First-principles data

According to r²SCAN+U shifted to the HSE06 gap, K2NaFeF6 (Fm-3m) has a photon energy hν at the 10 per micron onset of direct absorption of 6.58 eV, a coefficient of direct absorption for 589 nm light of 0.00 per μm and an ideal solar cell efficiency for a 0.5 μm thick absorber with direct absorption only of 0.0 %. At the r²SCAN shifted to the HSE06 gap level, Sr2PaO4 (Pbam) shows a photon energy hν at the 10 per micron onset of direct absorption of 1.63 eV and an ideal solar cell efficiency for a 0.5 μm thick absorber with direct absorption only of 32.4 %. At the r²SCAN shifted to the HSE06 gap level, CsMoF7 (Pa-3) shows a photon energy hν at the 10 per micron onset of direct absorption of 6.00 eV, a coefficient of direct absorption for 589 nm light of 0.00 per μm and an ideal solar cell efficiency for a 0.5 μm thick absorber with direct absorption only of 0.0 %. At the r²SCAN shifted to the HSE06 gap level, Ca4Al6O12S (I-43m) shows a photon energy hν at the 10 per micron onset of direct absorption of 6.35 eV, a coefficient of direct absorption for 589 nm light of 0.00 per μm and an ideal solar cell efficiency for a 0.5 μm thick absorber with direct absorption only of 0.0 %. At the r²SCAN+rVV10 shifted to the HSE06 gap level, ordered RbSe0.5S1.5 (C2/c) shows a photon energy hν at the 10 per micron onset of direct absorption of 1.84 eV and an ideal solar cell efficiency for a 0.5 μm thick absorber with direct absorption only of 24.7 %. At the r²SCAN shifted to the HSE06 gap level, Na3TcF8 (Pm-3m) shows a photon energy hν at the 10 per micron onset of direct absorption of 4.26 eV, a coefficient of direct absorption for 589 nm light of 0.00 per μm and an ideal solar cell efficiency for a 0.5 μm thick absorber with direct absorption only of 0.0 %. At the r²SCAN shifted to the HSE06 gap level, GaF3 (Fd-3m) shows a photon energy hν at the 10 per micron onset of direct absorption of 8.75 eV, a coefficient of direct absorption for 589 nm light of 0.00 per μm and an ideal solar cell efficiency for a 0.5 μm thick absorber with direct absorption only of 0.0 %. At the r²SCAN+rVV10 shifted to the HSE06 gap level, ordered ZrBr0.5Cl2.5 (Amm2) shows a photon energy hν at the 10 per micron onset of direct absorption of 1.45 eV and an ideal solar cell efficiency for a 0.5 μm thick absorber with direct absorption only of 25.8 %. At the r²SCAN shifted to the HSE06 gap level, BN (F-43m) shows a photon energy hν at the 10 per micron onset of direct absorption of 10.60 eV, a coefficient of direct absorption for 589 nm light of 0.00 per μm and an ideal solar cell efficiency for a 0.5 μm thick absorber with direct absorption only of 0.0 %. At the r²SCAN+rVV10 shifted to the HSE06 gap level, CsRbAs2P (Fmmm) shows a photon energy hν at the 10 per micron onset of direct absorption of 1.70 eV and an ideal solar cell efficiency for a 0.5 μm thick absorber with direct absorption only of 23.9 %. At the r²SCAN shifted to the HSE06 gap level, Fr2AgBiF6 (Fm-3m) shows a photon energy hν at the 10 per micron onset of direct absorption of 5.22 eV, a coefficient of direct absorption for 589 nm light of 0.00 per μm and an ideal solar cell efficiency for a 0.5 μm thick absorber with direct absorption only of 0.0 %. At the r²SCAN+U+rVV10 shifted to the HSE06 gap level, K4Ti4OBr12 (C2/m) shows a photon energy hν at the 10 per micron onset of direct absorption of 2.00 eV and an ideal solar cell efficiency for a 0.5 μm thick absorber with direct absorption only of 15.7 %. At the r²SCAN shifted to the HSE06 gap level, ordered LaGa0.125Al0.875O3 (Pm-3m) shows a photon energy hν at the 10 per micron onset of direct absorption of 5.83 eV, a coefficient of direct absorption for 589 nm light of 0.00 per μm and an ideal solar cell efficiency for a 0.5 μm thick absorber with direct absorption only of 0.0 %. At the r²SCAN shifted to the HSE06 gap with spin–orbit coupling level, Fr2NaAcF6 (Fm-3m) shows a photon energy hν at the 10 per micron onset of direct absorption of 8.81 eV, a coefficient of direct absorption for 589 nm light of 0.00 per μm and an ideal solar cell efficiency for a 0.5 μm thick absorber with direct absorption only of 0.0 %. According to r²SCAN+U shifted to the HSE06 gap, Li5Ni3Co2O10 (P-1) has a photon energy hν at the 10 per micron onset of direct absorption of 1.46 eV and an ideal solar cell efficiency for a 0.5 μm thick absorber with direct absorption only of 32.3 %. According to r²SCAN shifted to the HSE06 gap, NaAgCu2F8 (I-4) has a photon energy hν at the 10 per micron onset of direct absorption of 1.16 eV, a coefficient of direct absorption for 589 nm light of 24 per μm and an ideal solar cell efficiency for a 0.5 μm thick absorber with direct absorption only of 33.5 %. According to r²SCAN shifted to the HSE06 gap, double perovskite barium calcium tungstate (Fm-3m) has a photon energy hν at the 10 per micron onset of direct absorption of 4.85 eV, a coefficient of direct absorption for 589 nm light of 0.00 per μm and an ideal solar cell efficiency for a 0.5 μm thick absorber with direct absorption only of 0.0 %. According to r²SCAN shifted to the HSE06 gap with spin–orbit coupling, Fr2LiScF6 (Fm-3m) has a photon energy hν at the 10 per micron onset of direct absorption of 8.98 eV, a coefficient of direct absorption for 589 nm light of 0.00 per μm and an ideal solar cell efficiency for a 0.5 μm thick absorber with direct absorption only of 0.0 %. According to r²SCAN shifted to the HSE06 gap, Ba2RhTaO6 (Fm-3m) has a photon energy hν at the 10 per micron onset of direct absorption of 4.39 eV, a coefficient of direct absorption for 589 nm light of 0.00 per μm and an ideal solar cell efficiency for a 0.5 μm thick absorber with direct absorption only of 1.9 %. At the r²SCAN shifted to the HSE06 gap level, PbHg3F8 (Pm-3m) shows a photon energy hν at the 10 per micron onset of direct absorption of 3.82 eV, a coefficient of direct absorption for 589 nm light of 0.00 per μm and an ideal solar cell efficiency for a 0.5 μm thick absorber with direct absorption only of 0.2 %. At the r²SCAN+rVV10 shifted to the HSE06 gap level, Cs3TeF (Pm-3m) shows a photon energy hν at the 10 per micron onset of direct absorption of 3.56 eV, a coefficient of direct absorption for 589 nm light of 0.00 per μm and an ideal solar cell efficiency for a 0.5 μm thick absorber with direct absorption only of 2.9 %. At the r²SCAN shifted to the HSE06 gap level, Ra2CaPoO6 (Fm-3m) shows a photon energy hν at the 10 per micron onset of direct absorption of 4.11 eV, a coefficient of direct absorption for 589 nm light of 0.00 per μm and an ideal solar cell efficiency for a 0.5 μm thick absorber with direct absorption only of 1.0 %. According to r²SCAN+rVV10 shifted to the HSE06 gap, HgP2 (P63/mmc) has a photon energy hν at the 10 per micron onset of direct absorption of 1.03 eV and a coefficient of direct absorption for 589 nm light of 42 per μm. According to r²SCAN shifted to the HSE06 gap, cubic RbBH4 (F-43m) has a photon energy hν at the 10 per micron onset of direct absorption of 7.53 eV, a coefficient of direct absorption for 589 nm light of 0.00 per μm and an ideal solar cell efficiency for a 0.5 μm thick absorber with direct absorption only of 0.0 %.